Computed values

When the gas-phase dissociation Mg(NH2)2 → Mg(NH2) + NH2 is calculated with r²SCAN-D4//ωB97X-D3(BJ) (remark: not checked against measurements), the D_0 is 3.34 eV.

When the gas-phase dissociation SiH3(CH2SiMe3) → SiH3 + CH2SiMe3 is calculated with CCSD(T)//ωB97X-D3(BJ) (remark: not checked against measurements), the D_0 is 3.74 eV.

When the gas-phase dissociation PH2(NMe2) → PH(NMe2) + H is calculated with PBE0-D3(BJ)//ωB97X-D3(BJ) (remark: not checked against measurements), the D_0 is 2.98 eV.

When the gas-phase dissociation PMe2(OtBu) → PMe(OtBu) + CH3 is calculated with r²SCAN-D4//ωB97X-D3(BJ) (remark: not checked against measurements), the D_0 is 2.75 eV.

We ran B2GP-PLYP-D3(BJ)//ωB97X-D3(BJ) on the gas-phase dissociation InMeF → InMe + F (remark: not checked against measurements) and found that its D_0 is 3.60 eV.

We ran B2GP-PLYP-D3(BJ)//ωB97X-D3(BJ) on the gas-phase dissociation GeF2Cl → GeF2 + Cl (remark: not checked against measurements) and found that its D_0 is 1.60 eV.

When the gas-phase dissociation ZnH(OiPr) → Zn(OiPr) + H is calculated with CCSD(T)//ωB97X-D3(BJ) (remark: not checked against measurements), the D_0 is 3.45 eV.

When the unimolecular decomposition of SeS2(g) to SeS(g) and S(g) is calculated with B2GP-PLYP-D3(BJ)//ωB97X-D3(BJ) (remark: not checked against measurements), the D_0 is 2.07 eV.

We ran ωB97M-V//ωB97X-D3(BJ) on the unimolecular decomposition of TaF2Cl2(g) to TaFCl2(g) and F(g) (remark: not checked against measurements; a ground state's spin is unsure; spin-contaminated) and found that its D_0 is 5.77 eV.

When the gas-phase dissociation TiH2F → TiHF + H is calculated with CCSD(T)//ωB97X-D3(BJ) (remark: not checked against measurements), the D_0 is 2.79 eV.

When the dissociation of gaseous ZrF into Zr and F atoms is calculated with CCSD(T)//ωB97X-D3(BJ) (remark: not checked against measurements; a ground state's spin is unsure; an atom's spin-orbit lowering may be too small), the D_0 is 6.43 eV.

When the unimolecular decomposition of AlOCl2(g) to AlOCl(g) and Cl(g) is calculated with B2GP-PLYP-D3(BJ)//ωB97X-D3(BJ) (remark: not checked against measurements), the D_0 is 3.11 eV.